compound & space group & theory & mean electron mass [m_e] \\
\hline
AgNiCl$_2$F$_3$ & C2/c & r²SCAN+U & 4.20 \\
ZnBeS$_2$ & I-42d & r²SCAN & 0.41 \\
(NO$_2$)BiF$_6$ & Cmmm & r²SCAN+rVV10 & 0.99 \\
Ba$_3$La$_4$O$_9$ & R3 & r²SCAN & 0.72 \\
cobalt(IV) oxide & C2/m & r²SCAN+U+rVV10 & 4.30 \\
NaTl$_3$(SeO$_3$)$_2$ & P-3m1 & r²SCAN & 1.20 \\
Ca$_2$MnAs$_2$ & Cmc2$_1$ & r²SCAN & 0.57 \\
Cs2TiIBr5 & I4mm & r²SCAN+rVV10 & 3.00 \\